Simulation summary

bare, unpassivated (-111) surface of the monoclinic polymorph of ZrO2, surface O atom (bonded to 3 Zr, and to Hf of the adsorbate; 0.8 Å below the adsorbate-free surface's top heavy atom) beside the adsorbed product of the step Hf(NMe2)3* → Hf(NMe2)2* + NMe2* (earlier: Hf(NMe2)4 dissociates at its bond to NMe2), adsorption density 0.75 nm⁻² / r2SCAN+rVV10 (remark: the product may have lower forms) / length of the shortest oxygen–zirconium bond 2.18 Å / largest bonded O–Zr distance 2.33 Å / bond length between surface O and adsorbate Hf 2.17 Å